## Sc4MgCo3 [P4/mmm]
r2SCAN results
relative change in magnetic moment per unit volumetric strain, (dM/M)/(dV/V): 1.44
bulk modulus: 73.9 GPa

## Sc6AsO12 [R-3]
r2SCAN results
relative change in magnetic moment per unit volumetric strain, (dM/M)/(dV/V): 0.28
bulk modulus: 180 GPa

## Ga₂Fe₂LaB [P4/mmm]
r2SCAN results
relative change in magnetic moment per unit volumetric strain, (dM/M)/(dV/V): 1.24
bulk modulus: 105 GPa

## Ca₅Ba₇ [C2/m]
r2SCAN results
relative change in magnetic moment per unit volumetric strain, (dM/M)/(dV/V): 0.25
bulk modulus: 10.5 GPa

## MnCu₄Cl₆F [F4̄3m]
r2SCAN+U results
relative change in magnetic moment per unit volumetric strain, (dM/M)/(dV/V): 0.28
bulk modulus: 46.6 GPa

## Ca₃Sr₆Ba₂ [R3̄m]
r2SCAN results
relative change in magnetic moment per unit volumetric strain, (dM/M)/(dV/V): 0.25
bulk modulus: 12.1 GPa

## Pt₃Ni [Pnma]
r2SCAN results
relative change in magnetic moment per unit volumetric strain, (dM/M)/(dV/V): 0.62
bulk modulus: 230 GPa

## NiCoMo₂ [Pmm2]
r2SCAN results
relative change in magnetic moment per unit volumetric strain, (dM/M)/(dV/V): 3.21
bulk modulus: 237 GPa

## IrSc₆As₂ [P6̄2m]
r2SCAN results
relative change in magnetic moment per unit volumetric strain, (dM/M)/(dV/V): 0.25
bulk modulus: 92.1 GPa

## CoDyGe [Pnma]
r2SCAN results
remark: 4f moments left out
relative change in magnetic moment per unit volumetric strain, (dM/M)/(dV/V): 2.38
bulk modulus: 93.6 GPa

## Fe2NiAu [P4/mmm]
r2SCAN results
relative change in magnetic moment per unit volumetric strain, (dM/M)/(dV/V): 0.44
bulk modulus: 177 GPa

## VCoSe₂ [P4̄m2]
r2SCAN+rVV10 results
relative change in magnetic moment per unit volumetric strain, (dM/M)/(dV/V): 0.52
bulk modulus: 27.4 GPa